Computed values

Crystal & Symmetry & Case & Theory & Remark & Result \\
\hline
rutile iridium(IV) oxide(001) slab & - & 9.5 Å thick film & PBEsol & - & surface energy σ 2.74 J m⁻² \\
RhAsI & - & free-standing 2D crystal & PBE & doubtful & vacuum work function 4.58 eV \\
tetragonal CoNiSi$_4$(101) slab & P4/mmm & 6.2 Å thick film & PBE & doubtful: it includes the strain energy of another functional's geometry & surface energy σ 1.28 J m⁻² \\
hexagonal quicksilver & P6/mmm & - & PBE & doubtful & near-Fermi-level density of states (DOS, window half-width ≈ 0.4 eV) 0.267 states/eV per atom \\
BiSbS2I2 & Pmn21 & - & PBE+D3(BJ) & - & average volume per atom 29.4 Å3/atom \\
face-centered cubic nickel(110) slab & - & 8.6 Å thick film & PBEsol & - & near-Fermi-level density of states (DOS, window half-width ≈ 0.2 eV) 1.816 states/eV per atom; electron spin polarization in an energy window around E$_F$ -80.34 %; highest spin moment of any atom 0.779 Bohr magnetons \\
rhombohedral Li$_5$Sn$_2$ & R$\bar{3}$m & - & r2SCAN & - & near-Fermi-level density of states (DOS, window half-width ≈ 0.4 eV) 0.153 states/eV per atom \\
tetragonal InAg$_3$ & I4/mmm & - & optB88-vdW & - & formation enthalpy -0.02 eV per atom \\
rock-salt zirconium(III) nitride & - & neutral interstitial hydrogen atom (H$_{i}$), 32-atom simulation cell, N-rich chemical potentials & optB86b-vdW & doubtful: it includes the strain energy of another functional's geometry & energy of formation 1.36 eV \\
rutile vanadium(IV) oxide(001) slab & P4$_2$/mnm & 4.2 Å thick film & HSE06 & doubtful: this k-mesh is coarse for a metal & ionisation energy 6.47 eV \\
Ag2Se & Cmcm & (100) surface, 9.2 Å film & PBEsol & - & electron affinity 4.19 eV \\
tetragonal MgZnF$_4$(100) slab & P$\bar{4}$2$_1$m & 9.5 Å thick film & LDA & - & ionisation energy 9.36 eV \\